Simulation summary

| Formula | System | Functional | Remark | Result |
|---|---|---|---|---|
| free-standing HfO₂ slab (parent phase: polar orthorhombic Pca21, orientation: (101), cation layers: 4) | Ps along c, 1 × (OH⁻ on the + face, H⁺ on the − face) adsorbed per cell of area 36 Å² | PBEsol on r2SCAN+rVV10 geometries | not checked against measurements; the bare film is only metastable | reaction energy relative to the bare film per pair of charges added to the surfaces, with uptake of H₂O (negative if favorable) -2.665 eV |
| hydrolytic Ge–O scission in aqueous acid (H₃O⁺) of the Ge(OH)₃-OSiH₃ cluster representing the oxide of SiGe | 2 additional explicit water molecules, 1 M etchant, associative mechanism | ωB97M-V/SMD//B3LYP-D4 | this method missed its lab check; probably too high, as the hydronium must stay beside the bond | Gibbs free energy of association of the separated reactants into the reactant complex at 25 °C 24.9 kJ mol⁻¹; Gibbs energy change from the separated reactants to the first intermediate (adduct) at 25 °C 40.3 kJ mol⁻¹; Gibbs free energy change from the isolated reactants to the second transition state (hydrogen transfer) at 25 °C 55.5 kJ mol⁻¹; Gibbs free energy of the second intermediate (adduct) relative to the separated reactants at 25 °C 42.5 kJ mol⁻¹; Gibbs energy of the third activated complex (breaking of the Ge-O bond and transfer of H) minus that of the separated reactants at 25 °C 50.1 kJ mol⁻¹; Gibbs free energy change from the separated reactants to the product complex at 25 °C 39.7 kJ mol⁻¹ |